[hybrid DFT (HSE06)] Si, boron–sulfur defect pair (B_Si–S_Si), charge 0, spin 1/2, about C3v symmetry, nucleus: Si with 4 Si at 2.35 to 2.36 Å, 3.41 Å from the atom with the most spin, mean of 3 alike (remark: probably depends on the cell's size; the isotropic part lacks core polarization): A_iso(²⁹Si) = -35.8 MHz, ²⁹Si dipolar hyperfine coupling T (A∥ = a_iso + 2T) = -1.78 MHz
[r2SCAN on HSE06 geometries] α-quartz SiO2 [P3221], carbon–vacancy defect pair (C_Si–Vac_O), charge +1, spin 1/2, about C1 symmetry, nucleus: Si with 3 O at 1.62 Å, with the most spin (remark: this charge is never the stable one; the isotropic part lacks core polarization): A_iso(²⁹Si) = -1092 MHz, ²⁹Si dipolar hyperfine coupling T (A∥ = a_iso + 2T) = -55.3 MHz
[hybrid DFT (HSE06)] 3C-SiC [F-43m], O on C's site next to a vacancy of Si, 3C polytype, charge 0, spin 1, about C3v symmetry, nucleus: Si with 4 C at 1.88 to 1.89 Å, 4.65 Å from the atom with the most spin, mean of 3 alike (remark: the isotropic part lacks core polarization): A_iso(²⁹Si) = -1.35 MHz, ²⁹Si dipolar hyperfine coupling T (A∥ = a_iso + 2T) = -0.34 MHz
[DD-PBE0 on HSE06 geometries] β-Si3N4 [P63/m], substitutional iron impurity at the silicon site, charge 0, spin 2, about Cs symmetry, nucleus: Si with 4 N at 1.71 to 1.74 Å, 3.08 Å from the atom with the most spin, mean of 6 alike (remark: the ground state is unsure; the isotropic part lacks core polarization): A_iso(²⁹Si) = -3.63 MHz, ²⁹Si dipolar hyperfine coupling T (A∥ = a_iso + 2T) = -0.67 MHz